Computed values

| Formula | Space group | Method | Result |
|---|---|---|---|
| schaurteite (Ca3Ge(SO4)2(OH)6·3H2O) | - | r2SCAN | cV(298 K) 0.905 J/g·K |
| cadmium sulphide | R3m | r2SCAN+rVV10 and r2SCAN | C11 86.1 GPa; C12 55.2 GPa; C13 47.7 GPa; C33 94.8 GPa; C44 13.7 GPa; C14 2.5 GPa |